With HSE06@PBE, we obtain for LiTe2Y in #166 a computed energy band gap of 1.5 eV.
Calculations on In2LiPt in #225 with DFT-r2SCAN yield an E_form of -0.6 eV/atom.
Calculations on CuIr2Ni in #187 with DFT-PBE (remark: doubtful) yield an electronic DOS in a window of about ±0.2 eV centered on the Fermi energy of 1.492 states/eV per atom and a highest spin moment of any atom of 0.728 μB.
With DFT-PBEsol, we obtain for AgInB2C2 in P-3m1 an electronic DOS in a window of about ±0.2 eV centered on the Fermi energy of 0.186 states/eV per atom.